Calculated properties

Calculations on Zr2CN (space group Fd-3m, no. 227) with LAK (remark: doubtful: it includes the strain energy of another functional's geometry) yield an E_form of -1.46 eV/atom. With DFT (LDA), we obtain for InAlN2 (space group Pna2_1, no. 33) a harmonic mean of the directional hole effective masses of 0.529 m0. With DFT (LDA), we obtain for W6CoCu (space group Pm-3) a spin polarisation of the electronic states near the Fermi level of -10.78 % and a highest spin moment of any atom of 0.336 Bohr magnetons. Calculations on MnFeCo2Ni4 (space group Pmm2, no. 25) with DFT-PBE yield an E_form of -0.05 eV/atom.